## Cs4HfI12Zr [R-3m], +2% (10-10) biaxial strain, out-of-plane dimension fixed
PBEsol results
energy relative to the unstrained cell: 2.500 meV/atom
mean in-plane stress, positive in tension: 0.433 GPa